DFT results

With DFT-PBE, we obtain for the Cd2Zn2SeTe3 (11-20) surface in R3m (film thickness 6.7 Å) a surface energy of 0.24 J/m2.
With MACE-MPA-0 (machine-learned potential), we obtain for the (001) surface of CsGaS2-mC16 in C2/c (11.0 Å film) a surface energy of 0.37 J/m2.
Calculations on the B20 CoSi (001) surface in P2_13 (film thickness 4.4 Å) with DFT (LDA) (remark: doubtful: it includes the strain energy of another functional's geometry) yield a surface energy of 2.31 J/m2.
Measurements on Au (Fm-3m) find a mean surface energy of 1.41 J/m² (at melting point, in vacuum, zero creep). With EAM (force field), we obtain for the fcc Au (111) surface (film thickness 9.5 Å) a surface energy of 1.20 J/m2.
When Co (Fm-3m) is measured, the mean surface energy is 1.95 J/m² (solid-vapour, near melting point). With r²SCAN+rVV10, we obtain for the Co (110) surface in Fm-3m (film thickness 6.2 Å) (remark: doubtful: it includes the strain energy of another functional's geometry) a surface energy of 3.06 J/m2.
With DFT (r2SCAN), we obtain for the In2GaAlP4 (010) surface in Cm (film thickness 6.0 Å) a surface energy of 0.87 J/m2.
Calculations on the Sc2S2Se (100) surface in I-4m2 (film thickness 11.3 Å) with DFT-PBEsol yield a surface energy of 0.49 J/m2.
With PET-OMat-S (machine-learned potential), we obtain for the AlBN2 (11-20) surface in P3m1 (film thickness 5.7 Å) a surface energy of 0.54 J/m2.
When Si (Fd-3m) is measured, the surface energy is 1.24 J/m². With RPBE, we obtain for the β-tin Si (001) surface (film thickness 12.4 Å) a surface energy of 0.80 J/m2.
With WC, we obtain for the (001) surface of PdBiSb in P-1 (6.3 Å film) (remark: doubtful: it includes the strain energy of another functional's geometry) a surface energy of 0.42 J/m2.
With WC, we obtain for the θ-Al2Cu (101) surface in I4/mcm (film thickness 5.6 Å) (remark: doubtful: it includes the strain energy of another functional's geometry) a surface energy of 1.26 J/m2.
With DFT-PBE, we obtain for the RhGe (100) surface in Pnma (film thickness 8.5 Å) (remark: doubtful: it includes the strain energy of another functional's geometry) a surface energy of 1.92 J/m2.
Calculations on the half-Heusler LiZnN (110) surface (film thickness 10.4 Å) with RPBE+D3 (remark: doubtful: it includes the strain energy of another functional's geometry) yield a surface energy of 1.50 J/m2.
With PBEsol+D3(BJ), we obtain for the SnSiO4 (100) surface in P-42_1m (film thickness 6.8 Å) (remark: doubtful: it includes the strain energy of another functional's geometry) a surface energy of 1.55 J/m2.
With DFT (r2SCAN), we obtain for the monoclinic HfO2 (001) surface in P2_1/c (film thickness 10.6 Å) a surface energy of 1.72 J/m2.
With PET-OMAD-S (machine-learned potential), we obtain for the B1 LuS (110) surface (film thickness 11.3 Å) a surface energy of 0.74 J/m2.